DFT results

| crystal | system | functional | remark | result |
|---|---|---|---|---|
| amorphous In-Ga-Zn-O (In:Ga:Zn = 1:4:1) | 12 Zn atoms, defect-free, melt-quenched sample 3 | DFT-r2SCAN | not checked against measurements; a learned potential made the glass | Zn 1s XPS binding energy shift from the all-Zn average (initial-state approximation, mean of the 9 sites coordinated to 4 O) 0.04 eV; Zn 1s XPS binding energy shift from the all-Zn average (initial-state approximation, mean of the 3 sites coordinated to 5 O) -0.13 eV |
| amorphous InZnO_x (In/Zn = 1/1) | 36 Zn atoms, defect-free, melt-quenched sample 6 | DFT-r2SCAN | not checked against measurements; a learned potential made the glass | Zn 1s XPS binding energy shift from the all-Zn average (initial-state approximation, mean of the 30 sites coordinated to 4 O) 0.05 eV; Zn 1s XPS binding energy shift from the all-Zn average (initial-state approximation, mean of the 5 sites coordinated to 5 O) -0.22 eV |
| amorphous GaZnO_x (Ga/Zn = 1/1) | 36 Zn atoms, defect-free, melt-quenched sample 3 | DFT-r2SCAN | not checked against measurements; a learned potential made the glass | Zn 1s XPS binding energy shift from the all-Zn average (initial-state approximation, mean of the 31 sites coordinated to 4 O) -0.04 eV; Zn 1s XPS binding energy shift from the all-Zn average (initial-state approximation, mean of the 3 sites coordinated to 5 O) 0.02 eV |